Calculated properties

r²SCAN run on Mo2Al2GeSi [P4mm] finished: ΔH_f = -0.2 eV per atom
r2SCAN+U run on Cu3Sc2InO6 [P63/mcm, no. 193] finished: ΔH_f = -2.2 eV per atom
r²SCAN run on MgNi [P4/mmm, no. 123] finished: ΔH_f = -0.1 eV per atom
r2SCAN+rVV10 run on K2InGaSn4 [Cc, no. 9] finished: ΔH_f = -0.3 eV per atom
r²SCAN run on ReOs2GaGe4 [Pnn2, no. 34] finished: ΔH_f = 0.0 eV per atom
r²SCAN run on ScReC2 [P63/mmc, no. 194] finished: ΔH_f = -0.4 eV per atom
r²SCAN run on KBaBiWO6 [P21/m, no. 11] finished: ΔH_f = -2.3 eV per atom
r²SCAN run on TiGaAl2 [I4/mmm, no. 139] finished: ΔH_f = -0.4 eV per atom